Computed values

* Co on Si sites at the (211) twin boundary in C11b MoSi<sub>2</sub>, area per solute atom of 0.85 nm²: r2SCAN (remark: not checked against measurements) Rice-Wang change in the work of separation per solute atom (negative if embrittling) (solute at its most stable site on either fracture surface) 0.94 eV, change in the work of separation per area (solute at its most stable site on either fracture surface) 0.18 J/m², free-surface segregation energy from a substitutional site in bulk MoSi2 (negative if bound) (solute at its most stable site on either fracture surface) -1.06 eV
* interfacial Sn in coherently matched Ir(111)/Ru(0001), one impurity atom per 0.77 nm², near-coincidence match of 1:1 surface cells, in-plane rotation 0°, misfit accommodated by straining the ruthenium 0.5% and 0.5%: r2SCAN (remark: this method missed its lab check; an idealized interface, with no sites tried inside the Ru; the conductor would break within itself first) Rice-Wang change in the work of separation per solute atom (negative if embrittling) (solute on the Ru fracture surface) -1.74 eV, change in the work of separation per area (solute on the Ru fracture surface) -0.36 J/m²
* Ti substituting for Si at the Σ5 (310)[001] symmetric tilt grain boundary in fluorite CoSi2, one solute atom per 0.89 nm²: RPBE (remark: not checked against measurements; the host has moments that may be an artifact; the fracture surfaces are metastable) Rice-Wang change in the work of separation per solute atom (negative if embrittling) (solute at its most stable site on either fracture surface) 0.03 eV
* Co substituting for Rh at the Σ3 (112)[1-10] symmetric tilt grain boundary in CsCl-type RhAl, one solute atom per 0.87 nm²: PBEsol (remark: not checked against measurements) Rice-Wang change in the work of separation per solute atom (negative if embrittling) (solute at its most stable site on either fracture surface) 0.01 eV